| Formula | Space group | Case | Functional | Remark | Result |
|---|---|---|---|---|---|
| tetragonal NaAlSiSe<sub>4</sub> | No. 82 | in the AgAlSiSe<sub>4</sub> lattice | DFT-HSE06 | - | mean distance to the nearest neighbour 2.356 Å; mean distance from the Na site to its 4 nearest neighbours 2.735 Å |
| tetragonal Rb<sub>2</sub>LiAuH<sub>6</sub> | No. 139 | uniaxially strained by +1% along [100] | PBEsol+D3 | doubtful | hole mass (harmonic mean over directions) 0.826 m_e |
| tetragonal OsO<sub>4</sub> (osmium tetraoxide) | No. 121 | - | HSE06+D3 | - | theoretical band gap 4.6 eV |
| monoclinic CCl<sub>3</sub>F<sub>3</sub>Si | No. 12 | - | HSE06+D3 | - | theoretical smallest direct gap 7.929 eV; hole mass (harmonic mean over directions) 2.913 m_e |
| CoIn6 | P4/mmm | -2% uniaxial strain along [100] | DFT-r2SCAN | - | density of states within about 0.2 eV of the Fermi level 0.637 states/eV per atom; energy relative to the unstrained cell 2.232 meV/atom; uniaxial stress, positive in tension -1.161 GPa |
| B20 cobalt monogermanide | - | -3.6% biaxial strain parallel to (001), zero out-of-plane strain | DFT-r2SCAN | - | mean distance to the nearest neighbour 2.316 Å; shortest distance from Ge to its first shell of neighbours 2.316 Å; longest distance from Ge to its first shell of neighbours 2.796 Å |
| CF2O3S2 | P3121 | - | r²SCAN+D3(BJ) | doubtful | mean electron mass 3.75 electron masses |
| rhombohedral HfSeHBr | No. 160 | - | vdW-DF2 | - | energy of formation -1.1 eV per atom |
| trigonal HfZr<sub>2</sub>S<sub>4</sub>Se<sub>2</sub> | No. 164 | - | r²SCAN+D3(BJ) | - | lattice constant a 3.690 Å; lattice constant c 17.88 Å; density 5.096 g/cm³; mean distance to the nearest neighbour 2.581 Å |
| PtFe5 | C2/m | no spin | DFT-r2SCAN | - | volume 11 Å³ per atom |
| 1T-niobium(IV) sulfide | - | uniaxially strained by +2% along [11-20] | LDA+SOC | - | density of states within about 0.2 eV of the Fermi level 0.638 states/eV per atom; mean Fermi velocity 4.284 10⁵ m/s |
| orthorhombic Ga<sub>2</sub>BiSb | No. 25 | - | PET-MAD-S 1.6 (machine-learned potential) | - | volume 31 Å³ per atom |